Computed values

nickel atom replacing rhodium at the Σ3 [1-10](111) symmetric tilt grain boundary in RhAl of CsCl type, substituting on the most open Rh site, one solute atom per 0.61 nm²
functional: DFT-r2SCAN
remark: not checked against measurements
segregation energy E_seg (zero: solute substituting in bulk RhAl, negative: bound): 0.14 eV